Within PBE+D4, the (11-20) surface of MgCdSSe [R3m] (4.2 Å film) is found to have a conduction band minimum below the vacuum level of 3.57 eV.

barium tritelluride(100) surface [P4̄2₁m, No. 113] (d_slab = 4.0 Å) was studied in DFT (PBEsol), where its conduction band minimum below the vacuum level equals 3.73 eV.

Within DFT (PBE), β-caesium chloride(001) surface (d_slab = 3.4 Å) is found to have a conduction band minimum below the vacuum level of 1.27 eV.

Within LAK, a sheet of Sn₂GeSe₆ [P3̄1m, No. 162] (layer number N = 1) is found to have a conduction band minimum below the vacuum level of 5.21 eV.

A sheet of Cd₂SbPS₆ was studied in DFT (PBE) (remark: doubtful), where its conduction band minimum below the vacuum level equals 4.74 eV.

Within DFT-LDA, the (001) surface of Ir2SbAsS2 [P21] (11.8 Å film) is found to have a conduction band minimum below the vacuum level of 4.83 eV.

A sheet of ordered In₀.₅Al₀.₁₂₅Ga₀.₃₇₅Se₀.₅Te₀.₅ was studied in PW91 (remark: doubtful), where its conduction band minimum below the vacuum level equals 4.59 eV.

Within PBE+D3(BJ), a sheet of Hg₂SiO₄ [Fddd, No. 70] (N = 2 layers) is found to have a conduction band minimum below the vacuum level of 4.00 eV.

Within DFT-LDA, the (11-20) surface of BeZn2S3 [P3m1] (5.5 Å film) is found to have a conduction band minimum below the vacuum level of 4.07 eV.

A sheet of HfZr2TiS8 [Amm2] (2 layers) was studied in HSE06 hybrid DFT (remark: doubtful), where its conduction band minimum below the vacuum level equals 5.26 eV.

ordered PbS₀.₅Se₀.₅(100) surface [P4/nmm, No. 129] (d_slab = 6.4 Å) was studied in r2SCAN meta-GGA, where its conduction band minimum below the vacuum level equals 3.83 eV.

Within HSE06 hybrid DFT, TiGe₂O₆(001) surface [C2/c, No. 15] (d_slab = 10.5 Å) is found to have a conduction band minimum below the vacuum level of 4.13 eV.

The (010) surface of MgZn2O3 [Imm2] (9.7 Å film) was studied in HSE06@PBE, where its conduction band minimum below the vacuum level equals 4.17 eV.

As measured, SiO2 (amorphous) has an electron affinity of 0.9 eV (300 K, approximate). Within DFT (PBE), α-cristobalite silicon(IV) oxide(100) surface [P4₁2₁2, No. 92] (d_slab = 5.1 Å) is found to have a conduction band minimum below the vacuum level of 2.86 eV.

In experiments on GaAs (F-43m), the electron affinity is 4.07 eV (p-type). The (11-20) surface of wurtzite GaAs [P63mc] (6.0 Å film) was studied in DFT (PBEsol), where its conduction band minimum below the vacuum level equals 4.53 eV.

The (001) surface of CaMgSi [Pnma] (16.5 Å film) was studied in DFT-LDA, where its conduction band minimum below the vacuum level equals 2.71 eV.